[ωB97M-V/SMD//B3LYP-D4] second transition state in the aqueous cleavage of the Si-O bond of Si(C(CH3)3)(OH)2-OSiH3 (a cluster model of a low-k film or a silane's monolayer) by water, 3 further explicit waters, in pure water, associative path; at this point: Si-O breaks and H transfer: Wiberg bond order (WBO) of the silicon–oxygen bond to the leaving group = 0.42, intrinsic atomic orbital partial charge on the central silicon atom = 1.75 e, leaving O atom charge (IAO) = -0.94 e